First-principles data

revPBE0 gives monoclinic CaMg2Hg3O6 (C2/m) a calculated band gap of 4.3 eV.

DFT (LDA) predicts that hexagonal Zr3Ti3CoSe2 (P-62m) has an average volume per atom of 16 Å³ per atom.

DFT-r2SCAN predicts that Cs2SnZn2Te4 (C2/m) has a calculated direct gap Eg,dir of 1.088 eV.

TPSS gives a neutral Ga interstitial in Sc2GaAl5N8 (Cm) (32-atom cell, from the pure elements) (remark: doubtful: it includes the strain energy of another functional's geometry) a formation enthalpy of 7.8 eV.

DFT-r2SCAN predicts that HfZrPd12In2 (I4/mmm) has a calculated band gap of 0.0 eV.

optB86b-vdW predicts that the neutral point defect Ag_Nb in a sheet of TaNbAgS4 (28-atom supercell, elemental reference states) (remark: doubtful: it includes the strain energy of another functional's geometry) has a formation enthalpy of 4.5 eV.

WC predicts that the (100) facet of tetragonal Sc4AsS3 (I4/mmm) (7.8 Å slab) (remark: doubtful) has a density of states N(E) averaged over approximately EF ± 0.2 eV of 0.487 states/eV per atom.

DFT-PBEsol predicts that the point defect Li_Al (site 2 of 2) in rhombohedral aluminium carbide (R-3m) (1 out of 16) has a substitution energy E_sub of 2.1 eV.

DFT-r2SCAN predicts that the (010) facet of orthorhombic SrI2 (strontium iodide) (Pbca) (7.6 Å slab) has an electron affinity χ of 2.6 eV.

DFT-PBEsol predicts that the neutral point defect O_i in cubic Cs2PbPdCl6 (Fm-3m) (40-atom supercell, elemental reference states) has a formation enthalpy of 0.9 eV.

DFT (LDA) predicts that the (110) facet of tetragonal Mg3VRh4 (P4/mmm) (10.8 Å slab) (remark: doubtful: it includes the strain energy of another functional's geometry) has a surface formation energy of 2.1 J/m^2.

vdW-DF2 predicts that the point defect N_S (site 2 of 3) in trigonal Zr2TiS6 (P-3m1) (1 out of 24) (remark: doubtful: the moment doesn't fit the electron count, so bands are partly filled on this k-mesh) has a calculated largest spacing between adjacent energy levels near the Fermi level of 0.370 eV and a calculated energy of the lowest unoccupied state relative to the highest occupied state of 0.000 eV.